Compound	System	Method	Remark	Result
Ta at the Σ11 (113)[11̄0] symmetric tilt grain boundary in fcc Rh	solute coverage 1.19 atoms/nm²	DFT-r2SCAN	this method missed its lab check; the solute's site lies off the boundary plane	solute segregation energy from its most stable site in bulk Rh to the most favourable segregation site (negative for exothermic segregation) -0.02 eV
C diffusion along the coincidence interface of Rh(111) with β-Si3N4(0001)	25:3 lattice match, 30° rotation, strains of 2% and 2% in Si₃N₄	DFT-r2SCAN	this method missed its lab check; an idealized interface	segregation energy relative to the most stable site in bulk Rh (negative = favourable) -0.89 eV
C diffusion along the coincidence interface of Rh(111) with Si-terminated 3C-SiC(111)	4:3 lattice match, 30° rotation, strains of 0.7% and 0.7% in SiC	DFT-PBEsol	the same calculation in r2SCAN missed its lab check; an idealized interface	segregation energy relative to the most stable site in bulk Rh (negative = favourable) -0.36 eV
O diffusion along the coherent interface of Rh(111) with Ru(0001)	matched at 1:1 surface cells, rotated by 0°, Ru strained by -0.6% and -0.6%	RPBE	the same calculation in r2SCAN missed its lab check; an idealized interface	segregation energy relative to the most stable site in bulk Rh (negative = favourable) -0.31 eV
diffusion of H along the coincidence interface between Rh(111) and N-terminated TiN(111)	16:13 lattice match, 13.9° rotation, strains of -0.4% and -0.4% in TiN	RPBE	the same calculation in r2SCAN missed its lab check; an idealized interface	segregation energy relative to the most stable site in bulk Rh (negative = favourable) -0.04 eV
O diffusion along the coincidence interface of Rh(111) with O-terminated α-quartz SiO2(0001)	matched at 13:4 surface cells, rotated by 13.9°, SiO2 strained by -1.5% and -1.5%	RPBE	the same calculation in r2SCAN missed its lab check; an idealized interface	segregation energy relative to the most stable site in bulk Rh (negative = favourable) -2.10 eV